| Formula | Space group | System | Method | net atomic charge of Si from Bader analysis, defect charge state +2 [e] | net atomic charge of Si from Bader analysis, defect charge state 0 [e] | net atomic charge of Si from Bader analysis, defect charge state -2 [e] |
|---|---|---|---|---|---|---|
| ordered GeSe₀.₇₅S₀.₂₅ | P1̄ | point defect Si_S, an ordered alloy | r2SCAN+rVV10 | 0.65 | 0.20 | -0.12 |